Relaxed structures from a DFT study of interstitial Pt at the 90° Shockley partial in Si (Fd-3m)

They can include metastable forms and reference structures, such as a clean host or a free molecule. Learned potentials proposed many of the starting structures, and made any amorphous part.

The defect in the dipole's cell (PtSi576, charge -2), relaxed in r2SCAN:
577
Lattice="18.8602 -18.9094 0.0129 21.0645 18.9094 -0.0214 0 0 15.3992" pbc="T T T"
Si 19.664 -16.149 0.016
Si 21.849 -15.346 0.018
Si 15.085 -12.993 0.012
Si 21.744 -12.989 0.013
Si 17.301 -12.196 0.017
Si 23.927 -12.159 0.011
Si 10.544 -9.894 0.024
Si 17.257 -9.836 0.012
Si 23.889 -9.818 0.007
Si 19.479 -9.05 0.011
Si 19.497 -6.693 0.01
Si 8.262 -5.889 0.011
Si 15.052 -5.908 0.006
Si 21.72 -5.9 0.006
Si 28.314 -5.943 0.018
Si 28.333 -3.604 0.02
Si 34.78 -3.585 0.012
Si 8.192 -3.514 0
Si 15.154 -3.544 0.005
Si 21.813 -3.542 0.003
Si 3.686 -2.756 0.021
Si 17.417 -2.76 0.004
Si 17.731 -0.414 0.012
Si 1.107 0.398 0.029
Si 20.26 2.749 0.006
Si 7.354 2.792 0.002
Si 13.756 2.89 0.018
Si 15.964 3.603 0.007
Si 22.502 3.551 0.004
Si 16.021 5.941 0.009
Si 22.619 5.908 0.003
Si 29.333 5.857 0.007
Si 31.601 6.607 0.008
Si 18.23 6.716 0.003
Si 24.859 6.685 0.005
Si 11.642 9.071 -0.009
Si 18.247 9.064 0.007
Si 24.894 9.05 0.004
Si 13.845 9.843 0.027
Si 27.127 9.833 0.014
Si 20.457 9.853 0
Si 20.421 12.208 -0.002
Si 27.105 12.207 0.003
Si 16.004 12.979 0.003
Si 22.632 12.997 -0.003
Si 22.541 15.355 -0.005
Si 18.103 16.132 -0.007
Si 30.553 -2.88 0.147
Si 3.368 -0.396 0.081
Si 7.643 0.428 0.072
Si 13.814 12.181 0.061
Si 13.355 0.606 0.262
Si 30.784 -0.583 0.454
Si 11.145 0.615 1.257
Pt 31.703 1.136 1.733
Si 11.718 -3.437 1.806
Si 33.515 -0.44 1.784
Si 10.59 2.868 1.76
Si 16.359 -16.144 1.943
Si 18.554 -15.345 1.945
Si 18.43 -12.989 1.939
Si 25.031 -12.954 1.923
Si 13.874 -12.302 1.938
Si 20.634 -12.198 1.937
Si 13.878 -9.899 1.93
Si 20.587 -9.844 1.933
Si 27.185 -9.809 1.906
Si 9.426 -9.055 1.944
Si 16.115 -9.08 1.939
Si 29.404 -9.081 1.926
Si 22.792 -9.045 1.934
Si 29.391 -6.757 1.934
Si 9.434 -6.651 1.931
Si 16.146 -6.703 1.94
Si 22.801 -6.698 1.931
Si 18.388 -5.914 1.936
Si 25.012 -5.922 1.924
Si 11.679 -5.836 1.87
Si 18.491 -3.551 1.938
Si 25.072 -3.577 1.922
Si 27.284 -2.832 1.948
Si 33.701 -2.786 1.941
Si 14.047 -2.71 1.908
Si 20.734 -2.75 1.927
Si 27.456 -0.49 1.859
Si 21.022 -0.4 1.91
Si 23.283 0.396 1.86
Si 37.739 0.404 1.915
Si 23.604 2.742 1.92
Si 4.094 2.763 1.935
Si 16.976 2.752 1.936
Si 32.94 3.249 1.912
Si 19.196 3.55 1.933
Si 25.889 3.494 1.917
Si 6.243 3.612 1.906
Si 12.725 3.729 1.922
Si 32.699 5.69 1.918
Si 19.302 5.905 1.929
Si 25.978 5.869 1.922
Si 12.742 6.038 1.93
Si 14.956 6.744 1.934
Si 21.524 6.702 1.928
Si 8.349 6.776 1.862
Si 28.261 9.03 1.94
Si 14.953 9.074 1.944
Si 21.558 9.061 1.927
Si 17.151 9.86 1.93
Si 23.782 9.85 1.926
Si 17.11 12.205 1.929
Si 23.757 12.214 1.925
Si 19.308 12.992 1.924
Si 25.981 13.011 1.928
Si 19.215 15.34 1.918
Si 21.402 16.146 1.918
Si 21.105 18.507 1.924
Si 31.581 -5.966 2.02
Si 4.839 -3.533 1.95
Si 7.065 -2.708 1.958
Si 14.535 -0.384 2.006
Si 4.497 0.415 2.002
Si 16.745 0.399 1.959
Si 28.233 6.636 1.962
Si 31.547 -3.628 2.105
Si 6.807 -0.34 2.108
Si 29.942 2.652 2.056
Si 29.549 0.33 2.418
Si 11.245 -0.348 3.462
Si 9.482 3.687 3.694
Si 12.767 -9.05 3.843
Si 26.081 -9.065 3.839
Si 12.784 -6.651 3.822
Si 26.069 -6.738 3.85
Si 24.028 -2.758 3.849
Si 10.661 -2.655 3.753
Si 24.235 -0.404 3.831
Si 36.696 -0.416 3.845
Si 26.445 0.365 3.79
Si 34.452 0.369 3.787
Si 13.699 2.779 3.826
Si 22.51 3.547 3.846
Si 22.627 5.907 3.848
Si 9.457 6.013 3.764
Si 31.603 6.597 3.845
Si 24.869 6.689 3.845
Si 18.237 9.047 3.85
Si 24.91 9.063 3.846
Si 20.414 12.197 3.85
Si 27.147 12.253 3.848
Si 22.622 12.988 3.848
Si 22.524 15.344 3.844
Si 18.117 16.139 3.848
Si 19.67 -16.145 3.874
Si 21.853 -15.34 3.872
Si 15.082 -13.003 3.86
Si 21.74 -12.99 3.863
Si 17.299 -12.205 3.861
Si 23.931 -12.191 3.858
Si 10.545 -9.901 3.856
Si 17.258 -9.846 3.859
Si 23.882 -9.848 3.855
Si 19.479 -9.058 3.858
Si 19.498 -6.701 3.856
Si 28.285 -6.035 3.855
Si 15.037 -5.882 3.863
Si 21.717 -5.903 3.855
Si 8.323 -5.811 3.864
Si 28.285 -3.729 3.867
Si 34.8 -3.574 3.865
Si 15.114 -3.507 3.869
Si 21.807 -3.549 3.852
Si 8.316 -3.395 3.855
Si 3.661 -2.765 3.866
Si 17.397 -2.748 3.864
Si 3.351 -0.403 3.872
Si 17.714 -0.402 3.92
Si 1.122 0.405 3.852
Si 13.44 0.42 3.898
Si 19.972 0.398 3.87
Si 20.269 2.747 3.854
Si 26.918 2.701 3.906
Si 34.118 2.719 3.878
Si 7.309 2.895 3.858
Si 15.914 3.553 3.856
Si 36.303 3.554 3.868
Si 29.334 5.846 3.931
Si 16 5.907 3.857
Si 18.213 6.695 3.852
Si 11.649 6.779 3.85
Si 11.638 9.101 3.857
Si 13.854 9.834 3.873
Si 20.447 9.842 3.852
Si 27.146 9.864 3.856
Si 13.833 12.161 3.903
Si 16.011 12.987 3.857
Si 30.414 -2.852 4.039
Si 7.719 0.603 4.125
Si 29.22 3.465 4.076
Si 29.81 -0.626 4.585
Si 9.923 0.607 5.124
Si 27.612 -0.623 5.551
Si 10.46 2.853 5.625
Si 11.71 -3.446 5.737
Si 33.429 -0.423 5.719
Si 8.362 6.753 5.714
Si 16.359 -16.151 5.815
Si 18.553 -15.35 5.809
Si 18.422 -12.994 5.792
Si 25.029 -12.941 5.796
Si 13.939 -12.214 5.783
Si 20.628 -12.204 5.79
Si 13.906 -9.841 5.771
Si 20.579 -9.85 5.787
Si 27.19 -9.823 5.759
Si 9.428 -9.062 5.784
Si 16.138 -9.056 5.782
Si 22.785 -9.057 5.78
Si 29.396 -9.059 5.793
Si 9.434 -6.66 5.783
Si 16.161 -6.691 5.779
Si 22.79 -6.712 5.782
Si 29.384 -6.736 5.8
Si 31.59 -5.992 5.84
Si 18.399 -5.911 5.781
Si 24.999 -5.943 5.776
Si 11.675 -5.844 5.761
Si 18.501 -3.555 5.78
Si 25.038 -3.61 5.78
Si 4.824 -3.55 5.782
Si 27.245 -2.906 5.775
Si 20.741 -2.751 5.78
Si 33.693 -2.786 5.783
Si 7.035 -2.712 5.772
Si 14.01 -2.704 5.818
Si 21.027 -0.405 5.793
Si 4.334 0.408 5.826
Si 16.585 0.406 5.844
Si 23.248 0.411 5.776
Si 37.778 0.405 5.758
Si 16.964 2.746 5.784
Si 4.096 2.773 5.786
Si 23.563 2.756 5.792
Si 19.192 3.544 5.777
Si 25.817 3.537 5.799
Si 32.877 3.509 5.778
Si 6.251 3.632 5.802
Si 12.673 3.583 5.752
Si 12.711 5.93 5.76
Si 19.3 5.903 5.777
Si 25.961 5.9 5.782
Si 32.782 5.876 5.776
Si 14.922 6.701 5.781
Si 21.525 6.695 5.774
Si 28.21 6.686 5.819
Si 14.936 9.044 5.794
Si 21.557 9.053 5.775
Si 28.251 9.061 5.792
Si 17.142 9.83 5.774
Si 23.781 9.839 5.773
Si 17.113 12.175 5.769
Si 23.752 12.202 5.77
Si 19.307 12.986 5.776
Si 25.973 12.996 5.771
Si 19.22 15.34 5.774
Si 21.41 16.145 5.774
Si 21.159 18.511 5.773
Si 31.561 -3.669 5.891
Si 6.541 -0.375 5.884
Si 14.269 -0.343 5.944
Si 30.64 2.685 5.889
Si 31.226 0.377 6.143
Si 9.828 -0.374 7.308
Si 26.701 0.345 7.539
Si 10.415 -2.685 7.595
Si 24.395 -0.405 7.64
Si 34.511 0.367 7.622
Si 9.481 3.677 7.585
Si 9.449 6.001 7.64
Si 19.674 -16.147 7.732
Si 21.856 -15.344 7.727
Si 15.071 -13.002 7.716
Si 21.746 -12.987 7.715
Si 17.292 -12.206 7.718
Si 23.929 -12.156 7.713
Si 10.544 -9.872 7.717
Si 17.251 -9.842 7.713
Si 23.893 -9.814 7.708
Si 12.776 -9.06 7.697
Si 19.475 -9.054 7.711
Si 26.1 -9.032 7.685
Si 12.804 -6.678 7.675
Si 19.495 -6.695 7.711
Si 26.109 -6.691 7.699
Si 8.263 -5.889 7.708
Si 15.053 -5.904 7.705
Si 21.719 -5.901 7.708
Si 28.324 -5.926 7.721
Si 28.359 -3.58 7.727
Si 34.798 -3.625 7.686
Si 8.194 -3.514 7.698
Si 15.154 -3.541 7.705
Si 21.812 -3.543 7.709
Si 3.687 -2.757 7.724
Si 17.416 -2.758 7.705
Si 24.04 -2.748 7.701
Si 17.727 -0.412 7.714
Si 36.729 -0.41 7.673
Si 19.951 0.405 7.697
Si 27.004 2.701 7.661
Si 34.018 2.704 7.716
Si 7.359 2.791 7.7
Si 20.251 2.751 7.712
Si 13.754 2.889 7.715
Si 29.321 3.441 7.74
Si 36.235 3.545 7.707
Si 15.961 3.604 7.704
Si 22.49 3.555 7.715
Si 29.354 5.837 7.718
Si 16.02 5.941 7.707
Si 22.617 5.91 7.706
Si 31.603 6.64 7.698
Si 11.653 6.742 7.681
Si 18.229 6.717 7.701
Si 24.857 6.689 7.709
Si 11.642 9.065 7.688
Si 18.245 9.065 7.703
Si 24.893 9.053 7.705
Si 13.848 9.829 7.722
Si 27.126 9.84 7.717
Si 20.456 9.851 7.7
Si 20.422 12.205 7.701
Si 27.105 12.212 7.703
Si 16.014 12.949 7.69
Si 22.632 12.996 7.698
Si 22.542 15.353 7.698
Si 18.1 16.134 7.692
Si 30.577 -2.845 7.848
Si 3.379 -0.396 7.794
Si 1.123 0.4 7.753
Si 7.646 0.427 7.771
Si 13.819 12.162 7.752
Si 13.355 0.605 7.96
Si 31.128 -0.598 8.335
Si 11.145 0.613 8.956
Si 33.325 -0.598 9.381
Si 11.718 -3.434 9.506
Si 10.591 2.866 9.459
Si 16.332 -16.149 9.645
Si 18.536 -15.347 9.646
Si 18.425 -12.991 9.639
Si 25.032 -12.955 9.622
Si 13.892 -12.262 9.638
Si 20.632 -12.197 9.637
Si 13.884 -9.871 9.63
Si 20.588 -9.842 9.633
Si 27.183 -9.815 9.605
Si 16.12 -9.069 9.639
Si 29.402 -9.093 9.624
Si 9.427 -9.045 9.643
Si 22.795 -9.038 9.633
Si 29.388 -6.773 9.629
Si 16.15 -6.695 9.641
Si 22.811 -6.688 9.63
Si 9.434 -6.645 9.63
Si 18.39 -5.91 9.636
Si 25.026 -5.903 9.623
Si 11.679 -5.832 9.569
Si 25.104 -3.551 9.622
Si 18.491 -3.549 9.64
Si 33.733 -2.889 9.63
Si 27.321 -2.778 9.648
Si 14.046 -2.708 9.608
Si 20.732 -2.748 9.63
Si 21.018 -0.398 9.614
Si 27.56 -0.419 9.564
Si 23.276 0.402 9.564
Si 37.711 0.399 9.626
Si 23.611 2.745 9.618
Si 4.108 2.762 9.634
Si 16.968 2.755 9.637
Si 32.728 3.382 9.63
Si 25.902 3.501 9.613
Si 6.253 3.612 9.605
Si 19.186 3.554 9.634
Si 12.725 3.727 9.621
Si 32.715 5.796 9.621
Si 19.298 5.909 9.63
Si 25.985 5.874 9.62
Si 12.742 6.035 9.629
Si 14.956 6.741 9.634
Si 21.52 6.705 9.629
Si 8.349 6.772 9.561
Si 28.263 9.033 9.636
Si 14.953 9.07 9.644
Si 21.555 9.062 9.628
Si 17.152 9.855 9.631
Si 23.78 9.852 9.627
Si 17.111 12.198 9.63
Si 23.757 12.214 9.626
Si 19.306 12.992 9.625
Si 25.981 13.013 9.628
Si 19.207 15.342 9.619
Si 21.396 16.143 9.619
Si 21.09 18.503 9.632
Si 31.582 -6.009 9.714
Si 4.841 -3.533 9.651
Si 7.068 -2.711 9.658
Si 14.533 -0.383 9.707
Si 4.513 0.415 9.707
Si 16.742 0.401 9.661
Si 30.367 2.659 9.727
Si 28.242 6.638 9.656
Si 31.559 -3.686 9.775
Si 6.819 -0.342 9.81
Si 29.759 0.355 9.955
Si 11.245 -0.348 11.163
Si 34.242 0.333 11.407
Si 9.485 3.685 11.395
Si 26.082 -9.064 11.537
Si 12.769 -9.038 11.547
Si 26.073 -6.737 11.546
Si 12.784 -6.643 11.524
Si 28.289 -6.038 11.548
Si 21.814 -3.547 11.548
Si 24.037 -2.751 11.542
Si 10.662 -2.654 11.454
Si 24.26 -0.399 11.518
Si 36.567 -0.416 11.499
Si 1.128 0.405 11.542
Si 26.475 0.382 11.464
Si 20.265 2.749 11.55
Si 33.982 2.701 11.532
Si 13.697 2.779 11.529
Si 22.504 3.549 11.536
Si 36.216 3.525 11.538
Si 22.627 5.909 11.546
Si 9.457 6.01 11.464
Si 24.869 6.692 11.54
Si 24.91 9.065 11.544
Si 27.148 12.255 11.546
Si 22.62 12.987 11.548
Si 22.522 15.342 11.543
Si 18.1 16.146 11.544
Si 19.682 -16.146 11.558
Si 21.861 -15.339 11.563
Si 15.062 -13.018 11.558
Si 21.741 -12.989 11.561
Si 17.286 -12.218 11.561
Si 23.931 -12.189 11.556
Si 10.544 -9.877 11.563
Si 17.252 -9.855 11.559
Si 23.883 -9.847 11.554
Si 19.475 -9.062 11.557
Si 19.499 -6.703 11.555
Si 15.038 -5.878 11.563
Si 21.719 -5.902 11.553
Si 8.324 -5.812 11.566
Si 28.302 -3.731 11.551
Si 34.802 -3.601 11.585
Si 15.113 -3.504 11.569
Si 8.318 -3.397 11.557
Si 3.661 -2.766 11.565
Si 17.395 -2.746 11.565
Si 3.356 -0.405 11.567
Si 17.712 -0.401 11.621
Si 13.44 0.42 11.599
Si 19.969 0.4 11.57
Si 26.971 2.707 11.574
Si 7.314 2.893 11.558
Si 15.911 3.555 11.56
Si 29.348 5.835 11.609
Si 15.998 5.909 11.56
Si 31.603 6.632 11.555
Si 18.211 6.698 11.555
Si 11.65 6.774 11.551
Si 18.234 9.05 11.556
Si 11.637 9.094 11.556
Si 13.854 9.822 11.576
Si 20.445 9.843 11.553
Si 27.146 9.867 11.551
Si 13.832 12.145 11.606
Si 20.411 12.197 11.55
Si 16.01 12.966 11.565
Si 30.44 -2.873 11.701
Si 29.308 3.442 11.677
Si 7.725 0.603 11.826
Si 29.864 -0.619 12.13
Si 9.925 0.607 12.827
Si 27.668 -0.611 13.195
Si 10.461 2.853 13.328
Si 11.71 -3.446 13.439
Si 37.738 0.395 13.396
Si 8.361 6.752 13.413
Si 21.134 18.51 13.437
Si 16.362 -16.155 13.459
Si 18.555 -15.352 13.475
Si 18.42 -12.996 13.488
Si 25.028 -12.942 13.495
Si 13.937 -12.216 13.484
Si 20.627 -12.204 13.487
Si 13.905 -9.842 13.471
Si 20.58 -9.849 13.484
Si 27.189 -9.824 13.457
Si 9.428 -9.062 13.494
Si 16.137 -9.057 13.481
Si 22.787 -9.054 13.478
Si 29.395 -9.063 13.491
Si 9.435 -6.66 13.489
Si 16.162 -6.692 13.477
Si 22.794 -6.708 13.479
Si 29.381 -6.741 13.496
Si 31.585 -5.994 13.538
Si 18.4 -5.911 13.479
Si 25.005 -5.936 13.47
Si 11.675 -5.843 13.464
Si 4.825 -3.551 13.481
Si 18.503 -3.555 13.477
Si 25.055 -3.599 13.47
Si 27.267 -2.893 13.454
Si 20.743 -2.75 13.474
Si 33.682 -2.784 13.49
Si 7.035 -2.712 13.471
Si 14.009 -2.703 13.519
Si 21.036 -0.404 13.485
Si 33.389 -0.426 13.451
Si 4.336 0.408 13.521
Si 16.584 0.406 13.545
Si 23.261 0.41 13.461
Si 16.964 2.746 13.484
Si 4.097 2.773 13.481
Si 23.569 2.756 13.468
Si 19.194 3.544 13.476
Si 25.825 3.538 13.456
Si 32.869 3.504 13.497
Si 6.252 3.632 13.5
Si 12.673 3.584 13.456
Si 12.711 5.931 13.463
Si 19.3 5.903 13.477
Si 25.962 5.9 13.474
Si 32.779 5.872 13.475
Si 14.922 6.703 13.486
Si 21.525 6.695 13.473
Si 28.211 6.685 13.495
Si 14.935 9.046 13.502
Si 21.557 9.053 13.474
Si 28.252 9.06 13.481
Si 17.14 9.835 13.483
Si 23.782 9.838 13.472
Si 17.108 12.181 13.485
Si 23.753 12.202 13.469
Si 19.303 12.99 13.473
Si 25.974 12.995 13.471
Si 19.213 15.344 13.469
Si 21.405 16.145 13.468
Si 31.554 -3.671 13.581
Si 6.543 -0.375 13.582
Si 14.269 -0.342 13.646
Si 30.618 2.702 13.588
Si 31.16 0.385 13.754
Si 9.826 -0.374 15.011
Si 26.721 0.336 15.204
Si 10.414 -2.686 15.296
Si 24.406 -0.408 15.326
Si 36.773 -0.418 15.347
Si 34.582 0.375 15.289
Si 26.954 2.7 15.339
Si 9.478 3.679 15.287
Si 9.448 6.003 15.34
Si 12.774 -9.071 15.401
Si 26.096 -9.037 15.383
Si 12.803 -6.686 15.377
Si 26.099 -6.699 15.397
Si 24.043 -2.75 15.391
Si 19.958 0.403 15.391
Si 34.156 2.717 15.358
Si 29.225 3.478 15.383
Si 36.327 3.565 15.367
Si 11.653 6.746 15.382
